DFT results

Crystal  Case  Functional  Remark  Result
clean Ru(0001)  reaction RuO4 → RuO4* (between the inhibitors) at a full inhibitor layer of 1-hexyne (bound by BuCCH → C6H9* + ½ H2; 6.3 per nm²), less one molecule per cell,, supercell area of 1.57 nm²  r2SCAN+rVV10  not checked against measurements  reaction energy (from the separated reactants to the adsorbed products) -2.25 eV
chlorinated m-HfO$_2$($\bar{1}$11) (2.3 terminal Cl/nm², 6.9 bridging Cl/nm²)  aniline adsorbed, supercell area of 1.31 nm²  transition-state theory on HSE06-D3(BJ)//r2SCAN+rVV10  not checked against measurements; includes the strain of a crowded layer  Arrhenius activation energy of molecular desorption (250 °C) 0.64 eV; log10 of the rate constant of molecular desorption in s⁻¹ (150 °C) 9.5; log10 of the rate constant of molecular desorption in s⁻¹ (250 °C) 11.0; log10 of the rate constant of molecular desorption in s⁻¹ (350 °C) 12.0; log10 of the rate constant of molecular desorption in s⁻¹ (450 °C) 12.6